Calculated properties

| formula | case | method | remark | result |
|---|---|---|---|---|
| isolated slab with 5 metal-atom layers built from bulk ferroelectric Pca21 HfO<sub>2</sub> in the (011) orientation | polar axis c, bare | r²SCAN+rVV10 | not checked against measurements; the k-mesh can miss a band edge | electron affinity from the bulk CBM at the positive polar surface 0.60 eV; bulk-referenced electron affinity (negative polarization face) 2.15 eV |
| isolated slab with 3 metal-atom layers built from bulk ferroelectric Pca21 Hf<sub>0.5</sub>Zr<sub>0.5</sub>O<sub>2</sub> in the (111) orientation | polar axis c, Hf and Zr in alternate planes, with 1 × (F⁻ added on the positive face and O replaced by F on the negative face) per 45 Å² cell | r²SCAN+rVV10 | not checked against measurements; the k-mesh can miss a band edge | electron affinity from the bulk CBM at the positive polar surface 3.13 eV; bulk-referenced electron affinity (negative polarization face) 2.75 eV |
| freestanding ZrO<sub>2</sub> membrane with (100) faces and 6 cation layers, derived from the monoclinic P21/c polymorph | with 2 NH3 taken up on each face per 28 Å² cell | HSE06 on r²SCAN+rVV10 geometries | not checked against measurements; sensitive to the arrangement of H; the k-mesh can miss a band edge | E<sub>vac</sub> − E<sub>CBM</sub>(bulk) averaged over both faces -0.08 eV |